DFT results

| Crystal | System | Functional | Remark | Result |
|---|---|---|---|---|
| amorphous In-Ga-O with In:Ga = 1:5 | O atom (bonded to 2 Ga at 1.79 to 1.82 Å), sample 5, generated by quenching, no defect introduced | HSE06 on r2SCAN geometries | such values missed their lab check; a learned potential made the glass; the sign means little, as η is near 1 | ¹⁷O C_Q 4.97 MHz |
| amorphous InGaZnO4 (a-InGaZnO4) | O atom (bonded to 1 In, 2 Ga and 1 Zn; 3.33 Å from the defect) at an O vacancy with one H 4.2 Å away (charge -1; as H on metal; the missing O was bonded to 2 In, 1 Ga and 1 Zn; the metals nearest to the vacant site are In at 1.6 Å, In at 2.0 Å, Zn at 2.2 Å, Ga at 3.3 Å and Ga at 3.4 Å) | HSE06 on r2SCAN geometries | such values missed their lab check; a learned potential made the glass; metals trap two of the electrons, and in HSE06 such forms are almost never as stable as charge +1 | ¹⁷O C_Q 3.24 MHz |
| amorphous In-Ga-Zn oxide (In:Ga:Zn = 1:3:6) | O atom (bonded to 2 Ga and 1 Zn; 3.25 Å from the defect) at an O vacancy (charge 0; the missing O was bonded to 1 Ga and 3 Zn; nearest metals Zn at 1.5 Å, Ga at 2.2 Å, Zn at 2.4 Å, Zn at 2.6 Å and Ga at 3.1 Å) | DFT (r2SCAN) | such values missed their lab check; a learned potential made the glass; it may ionize in a larger cell | ¹⁷O C_Q 6.07 MHz; asymmetry parameter η of the electric field gradient tensor 0.12 |
| amorphous In-Zn oxide (In:Zn = 1:2) | O atom (bonded to 1 In and 3 Zn; 3.43 Å from the defect) at interstitial H (charge -1; as a hydroxyl; nearest metals Zn at 2.4 Å, Zn at 2.4 Å, In at 2.6 Å, In at 2.7 Å and Zn at 2.7 Å) | HSE06 on r2SCAN geometries | such values missed their lab check; a learned potential made the glass; it may ionize in a larger cell; metals trap two of the electrons, and in HSE06 such forms are almost never as stable as charge +1; includes a lasting rearrangement of the glass | ¹⁷O C_Q 2.12 MHz |
| amorphous Ga-Zn-O with Ga:Zn = 2:1 | O atom (bonded to 2 Ga and 1 Zn; 3.26 Å from the defect) at an O vacancy with one H 3.0 Å away (charge -1; as H on metal; the missing O was bonded to 2 Ga and 2 Zn; the metals nearest to the vacant site are Ga at 1.1 Å, Ga at 1.7 Å, Zn at 2.5 Å, Ga at 3.2 Å and Zn at 3.4 Å) | DFT (r2SCAN) | such values missed their lab check; a learned potential made the glass; metals trap two of the electrons; includes a lasting rearrangement of the glass | ¹⁷O C_Q 6.11 MHz; asymmetry parameter η of the electric field gradient tensor 0.45 |
| amorphous 1:1:2 indium-gallium-zinc oxide | O atom (bonded to 1 Ga and 3 Zn; 3.02 Å from the defect) at an O vacancy (charge 0; the missing O was bonded to 2 Ga and 1 Zn; nearest metals Zn at 1.5 Å, Ga at 1.8 Å, Ga at 2.1 Å, Zn at 3.1 Å and Zn at 3.3 Å) | LAK on r2SCAN geometries | such values missed their lab check; a learned potential made the glass; includes a lasting rearrangement of the glass | ¹⁷O C_Q 3.00 MHz |
| amorphous 1:4:1 indium-gallium-zinc oxide | O atom (bonded to 1 In, 1 Ga and 2 Zn; 3.86 Å from the defect) at interstitial H (charge -1; as a hydroxyl; nearest metals Zn at 2.4 Å, Ga at 2.5 Å, In at 2.6 Å, Zn at 2.7 Å and Zn at 2.7 Å) | HSE06 on r2SCAN geometries | such values missed their lab check; a learned potential made the glass; it may ionize in a larger cell; metals trap two of the electrons, and in HSE06 such forms are almost never as stable as charge +1; the sign means little, as η is near 1 | ¹⁷O C_Q 1.71 MHz |
| amorphous In-Ga-O with In:Ga = 2:1 | O atom (bonded to 4 In; 2.57 Å from the defect) at interstitial H (charge +1; as a hydroxyl; nearest metals In at 2.5 Å, In at 2.7 Å, In at 2.7 Å, In at 2.8 Å and In at 2.9 Å) | LAK on r2SCAN geometries | such values missed their lab check; a learned potential made the glass | ¹⁷O C_Q 1.53 MHz |
| amorphous In-Zn-O with In:Zn = 5:1 | O atom (bonded to 3 In and 1 Zn; 3.57 Å from the defect) at an O vacancy (charge +2; the missing O was bonded to 2 In and 1 Zn; nearest metals Zn at 2.3 Å, In at 2.3 Å, In at 2.5 Å, Zn at 3.0 Å and Zn at 3.1 Å) | LAK on r2SCAN geometries | such values missed their lab check; a learned potential made the glass; the sign means little, as η is near 1 | ¹⁷O C_Q -2.98 MHz |
| amorphous Ga-Zn oxide (Ga:Zn = 1:5) | O atom (bonded to 4 Zn at 1.93 to 2.05 Å), defect-free, quenched sample 5 | DFT (r2SCAN) | such values missed their lab check; a learned potential made the glass | ¹⁷O C_Q 2.79 MHz; asymmetry parameter η of the electric field gradient tensor 0.77 |
| amorphous In-Zn oxide (In:Zn = 2:1) | O atom (bonded to 1 In and 3 Zn; 2.75 Å from the defect) at interstitial H (charge -1; as a hydroxyl; nearest metals In at 2.5 Å, Zn at 2.5 Å, In at 2.6 Å, In at 2.7 Å and In at 3.0 Å) | DFT (r2SCAN) | such values missed their lab check; a learned potential made the glass; it may ionize in a larger cell; metals trap two of the electrons, and in HSE06 such forms are almost never as stable as charge +1 | ¹⁷O C_Q 2.68 MHz; asymmetry parameter η of the electric field gradient tensor 0.72 |
| amorphous 1:3:2 indium-gallium-zinc oxide | O atom (bonded to 1 In, 1 Ga and 1 Zn; 3.22 Å from the defect) at interstitial H (charge -1; as H on metal; nearest metals Zn at 1.8 Å, In at 2.0 Å, Zn at 2.0 Å, Ga at 3.1 Å and Zn at 3.6 Å) | DFT (r2SCAN) | such values missed their lab check; a learned potential made the glass; usually not the lowest form at this charge; includes a lasting rearrangement of the glass | ¹⁷O C_Q 5.10 MHz; asymmetry parameter η of the electric field gradient tensor 0.49 |
| amorphous 2:1:3 indium-gallium-zinc oxide | O atom (bonded to 1 In, 1 Ga and 1 Zn; 2.13 Å from the defect) at interstitial H (charge +1; as a hydroxyl; nearest metals Zn at 2.4 Å, In at 2.7 Å, In at 2.7 Å, Zn at 2.9 Å and Zn at 3.0 Å) | HSE06 on r2SCAN geometries | such values missed their lab check; a learned potential made the glass | ¹⁷O C_Q 4.25 MHz |
| amorphous Ga2O3 (a-Ga2O3) | O atom (bonded to 3 Ga at 1.88 to 1.89 Å), sample 8, generated by quenching, no defect introduced | HSE06 on r2SCAN geometries | such values missed their lab check; a learned potential made the glass | ¹⁷O C_Q 6.57 MHz |
| amorphous 2:1:2 indium-gallium-zinc oxide | O atom (bonded to 3 In and 1 Ga; 3.33 Å from the defect) at an O vacancy with one H 2.1 Å away (charge -1; as H on metal; the missing O was bonded to 3 In and 1 Zn; the metals nearest to the vacant site are Zn at 1.7 Å, In at 1.7 Å, In at 2.1 Å, In at 2.6 Å and Zn at 3.6 Å) | HSE06 on r2SCAN geometries | such values missed their lab check; a learned potential made the glass; it may ionize in a larger cell; metals trap two of the electrons, and in HSE06 such forms are almost never as stable as charge +1 | ¹⁷O C_Q -4.76 MHz |
| amorphous In-Ga-Zn oxide (In:Ga:Zn = 4:2:3) | O atom (bonded to 2 In and 2 Zn; 3.92 Å from the defect) at interstitial H (charge -1; as H on metal; nearest metals Zn at 1.6 Å, In at 2.0 Å, Zn at 2.7 Å, Zn at 2.8 Å and Zn at 3.1 Å) | LAK on r2SCAN geometries | such values missed their lab check; a learned potential made the glass; usually not the lowest form at this charge; includes a lasting rearrangement of the glass | ¹⁷O C_Q -2.17 MHz |
| amorphous In-Ga-O with In:Ga = 1:2 | O atom (bonded to 1 In and 3 Ga; 3.71 Å from the defect) at interstitial H (charge -1; as H on metal; nearest metals Ga at 1.5 Å, Ga at 2.5 Å, Ga at 3.0 Å, Ga at 3.1 Å and Ga at 3.3 Å) | DFT (r2SCAN) | such values missed their lab check; a learned potential made the glass; usually not the lowest form at this charge | ¹⁷O C_Q 1.34 MHz; asymmetry parameter η of the electric field gradient tensor 0.70 |
| amorphous 5:1:3 indium-gallium-zinc oxide | O atom (bonded to 2 In, 1 Ga and 1 Zn; 2.79 Å from the defect) at an O vacancy with one H 3.8 Å away (charge -1; as H on metal; the missing O was bonded to 1 Ga and 2 Zn; the metals nearest to the vacant site are In at 1.6 Å, In at 1.8 Å, Zn at 1.9 Å, Zn at 3.5 Å and In at 3.6 Å) | LAK on r2SCAN geometries | such values missed their lab check; a learned potential made the glass; it may ionize in a larger cell; metals trap two of the electrons, and in HSE06 such forms are almost never as stable as charge +1 | ¹⁷O C_Q 3.27 MHz |
| amorphous Ga-Zn-O with Ga:Zn = 1:2 | O atom (bonded to 1 Ga and 2 Zn; 2.22 Å from the defect) at interstitial H (charge +1; as a hydroxyl; nearest metals Zn at 2.5 Å, Ga at 2.5 Å, Zn at 2.6 Å, Zn at 2.9 Å and Zn at 3.1 Å) | HSE06 on r2SCAN geometries | such values missed their lab check; a learned potential made the glass | ¹⁷O C_Q -4.35 MHz |
| amorphous 3:1:1 indium-gallium-zinc oxide | O atom (bonded to 3 In and 1 Ga; to 2 In and 1 Ga without the defect; 2.31 Å from the defect) at an O vacancy (charge +2; the missing O was bonded to 2 In and 1 Ga; nearest metals Ga at 1.8 Å, In at 2.0 Å, In at 2.5 Å, In at 3.4 Å and Zn at 3.5 Å) | DFT (r2SCAN) | such values missed their lab check; a learned potential made the glass; includes a lasting rearrangement of the glass | ¹⁷O C_Q 1.90 MHz; asymmetry parameter η of the electric field gradient tensor 0.38 |
| amorphous 4:1:1 indium-gallium-zinc oxide | O atom (bonded to 1 In, 2 Ga and 1 Zn at 1.86 to 2.15 Å), sample 6, generated by quenching, no defect introduced | HSE06 on r2SCAN geometries | such values missed their lab check; a learned potential made the glass | ¹⁷O C_Q -2.23 MHz |
| amorphous In-Ga-O with In:Ga = 3:1 | O atom (bonded to 4 In at 2.08 to 2.48 Å), sample 5, generated by quenching, no defect introduced | HSE06 on r2SCAN geometries | such values missed their lab check; a learned potential made the glass | ¹⁷O C_Q 3.34 MHz |
| amorphous In2O3 | O atom (bonded to 4 In; 2.44 Å from the defect) at interstitial H (charge -1; as a hydroxyl; nearest metals In at 2.6 Å, In at 2.7 Å, In at 2.7 Å, In at 2.9 Å and In at 2.9 Å) | DFT (r2SCAN) | such values missed their lab check; a learned potential made the glass; metals trap two of the electrons, and in HSE06 such forms are almost never as stable as charge +1; includes a lasting rearrangement of the glass | ¹⁷O C_Q 4.52 MHz; asymmetry parameter η of the electric field gradient tensor 0.32 |
| amorphous 3:2:1 indium-gallium-zinc oxide | O atom (bonded to 3 In and 1 Zn; 2.78 Å from the defect) at an O vacancy with one H 3.5 Å away (charge -1; as H on metal; the missing O was bonded to 1 Ga and 3 Zn; the metals nearest to the vacant site are Zn at 1.5 Å, Ga at 1.7 Å, Zn at 2.0 Å, In at 3.3 Å and Ga at 3.5 Å) | HSE06 on r2SCAN geometries | such values missed their lab check; a learned potential made the glass; metals trap two of the electrons, and in HSE06 such forms are almost never as stable as charge +1; the sign means little, as η is near 1 | ¹⁷O C_Q -1.78 MHz |